| Formula | System | Theory | PBEsol energy relative to the lower-energy structure in its trial report [meV per atom] |
|---|---|---|---|
| NaCl-type ScS | compare: structure | PBEsol against the same structure relaxed again | 19 |
| Heusler CuAuZn2 | compare: structure | PBEsol against the same structure relaxed again | 19 |